Calculated properties

DFT (r2SCAN) gives YZr2F11 (space group Ibam) a rms displacement at 298 K (F, a) of 0.113 Å, a rms displacement at 298 K (F, b) of 0.123 Å and a rms displacement at 298 K (F, c) of 0.159 Å.
r²SCAN+rVV10 predicts that rhombohedral CdInPSe (space group R3m) has a highest mode slope of 7.2 cm-1/GPa, a highest mode Gruneisen parameter of 1.46, a least Gruneisen parameter of modes from 50 cm-1 of 0.9 and a bulk modulus of 62 GPa.
r²SCAN+rVV10 gives YSiTe3 (space group P-31m) a rms displacement at 298 K (Y, c) of 0.143 Å, a rms displacement at 298 K (Y, perpendicular to c) of 0.105 Å, a rms displacement at 298 K (Si, c) of 0.123 Å, a rms displacement at 298 K (Si, perpendicular to c) of 0.108 Å, a rms displacement at 298 K (Te, c) of 0.128 Å and a rms displacement at 298 K (Te, perpendicular to c) of 0.114 Å.
r²SCAN + SOC predicts that CInZr2 MAX phase (remark: The undoped crystal's own electrons and holes change the coefficient by 10 μV/K or more up to 10²¹ per cm³ at 300 K, up to 10²¹ at 600 K and up to 10²¹ at 900 K, and the second set's often at heavier doping and lower temperature too. Those values hang on the overlap, and on giving electrons and holes the same relaxation time. r2SCAN can close a real gap. HSE06 gives these bands no gap) has a undoped Seebeck coefficient (300 K) of 3 μV/K, a undoped Seebeck coefficient (600 K) of 8 μV/K and a undoped Seebeck coefficient (900 K) of 12 μV/K.